When the (010) surface of TiGe2 in Immm (5.3 Å film) is calculated with r2SCAN (remark: doubtful: it includes the strain energy of another functional's geometry), the E_surf is 1.44 J/m^2. When the (110) surface of ScAlN2 in P4/mmm (17.2 Å film) is calculated with PBEsol, the E_surf is 1.14 J/m^2. We ran PET-OMAD-S (machine-learned potential) on the (11-20) surface of HfZr3N4 in P-6m2 (7.9 Å film) and found that its E_surf is 2.54 J/m^2. We ran PET-OMat-S+D3(BJ) (machine-learned potential) on the (10-10) surface of Zn2SSe in P63mc (3.4 Å film) and found that its E_surf is 0.47 J/m^2. When the NiSSb(001) surface in P2₁3, #198 (8.8 Å thick) is calculated with r2SCAN (remark: doubtful: it includes the strain energy of another functional's geometry), the E_surf is 0.47 J/m^2. We ran r2SCAN on the (010) surface of Cd2Hg3ZnTe6 in Cm (13.5 Å film) (remark: doubtful: it includes the strain energy of another functional's geometry) and found that its E_surf is 0.17 J/m^2. We ran PBE on the Hg₂S₃SeZn₂(112̄0) surface in P3m1, #156 (6.1 Å thick) and found that its E_surf is 0.22 J/m^2. We ran PET-OMat-S (machine-learned potential) on the L11 CoPt(101̄0) surface (4.6 Å thick) and found that its E_surf is 1.97 J/m^2.